Calculated properties

Formula & Space group & Method & Remark & Result \\
\hline
Ag$_{3}$Mn$_{3}$VS$_{8}$ & R-3m, No. 166 & DFT-r2SCAN & - & magnetic moment per atom 0.9 μB per atom \\
Ni8ZnSi2 & C2/m & DFT-r2SCAN & - & spectral extent of optical hyperbolicity 0.00 eV; average interband ε₂ between 800 and 2500 nm 43 \\
Nb$_{6}$Mo & C2/m, No. 12 & DFT-r2SCAN & - & C$_{44}$ 11.8 GPa; C$_{55}$ 36.3 GPa; C$_{66}$ 14.7 GPa; C$_{15}$ -21.9 GPa; C$_{25}$ 2.8 GPa; C$_{35}$ 23.6 GPa \\
Pd$_{5}$In$_{2}$Sb & I4/mmm, No. 139 & DFT-r2SCAN & - & ω$_{p}$ 5.59 eV; Fermi-surface rms average of v$_{F}$ 6.86 ×10⁵ m/s; λ × ρ$_{0}$ 11.4 ×10⁻¹⁶ Ω m²; minimum plasma frequency 4.61 eV; Drude plasma energy (maximum over directions) 6.02 eV; figure of merit ρλ along the optimal transport axis 10.2 ×10⁻¹⁶ Ω m² \\
SrNiRu$_{2}$O$_{8}$ & C2/m, No. 12 & DFT-HSE06 & - & largest magnitude of the magnetisation integrated over one Ni-centred atomic sphere 1.63 μ_B; largest magnitude of the magnetisation integrated over one Ru-centred atomic sphere 0.78 μ_B; largest magnitude of the magnetisation integrated over one O-centred atomic sphere 0.21 μ_B \\
Mo9NiSi6 & I-42m & DFT-r2SCAN & - & Bader partial charge averaged over Mo sites 0.35 e; Bader partial charge averaged over Ni sites -0.24 e; Bader partial charge averaged over Si sites -0.49 e \\
MnVTe3 & P21/m & r2SCAN+rVV10 & metallic, and in good metals electrons carry most of the heat & bulk/shear modulus ratio 1.90; compressional wave velocity 3.53 km s⁻¹; shear wave velocity 1.96 km s⁻¹; Debye-averaged speed of sound 2.19 km s⁻¹; Debye temperature 222 K; theoretical minimum κ$_{L}$ 0.48 W/mK \\
Sr$_{6}$PdSb$_{2}$ & P-62m, No. 189 & r2SCAN+rVV10 & - & closest Sr–Pd contact distance 3.23 Å; closest Sr–Sb contact distance 3.37 Å \\
CsBiMgSe3 & P21/m & r2SCAN+rVV10 & - & energy separation ΔE to the next valence band 0.05 eV \\
Rb$_{2}$NbS$_{3}$ & P-1, No. 2 & r2SCAN+rVV10 & - & electron effective mass along an axis tilted 15 degrees from [1−1−1] 1.3 m_0; electron effective mass along an axis tilted 9 degrees from [110] 3.5 m_0; electron effective mass along an axis tilted 15 degrees from [1−11] 4.7 m_0 \\
SrPd3Zn2 & P6/mmm & DFT-r2SCAN & - & ω$_{p}$ 5.24 eV; Fermi-surface rms average of v$_{F}$ 8.32 ×10⁵ m/s; λ × ρ$_{0}$ 15.7 ×10⁻¹⁶ Ω m²; minimum plasma frequency 3.58 eV; Drude plasma energy (maximum over directions) 7.54 eV; figure of merit ρλ along the optimal transport axis 8.52 ×10⁻¹⁶ Ω m² \\
C17H14Cl2O4 & P-1 & r2SCAN+rVV10 & - & density-of-states mass of conduction electrons 7.6 m_0; effective density of states in the conduction band at 300 K 5.3e+20 cm⁻³; energy distance from the lowest conduction band to the next 0.04 eV; m$_{h}$* 29 m_0; valence-band density-of-states effective mass 11 m_0; effective density of states for holes at T = 300 K 9.5e+20 cm⁻³ \\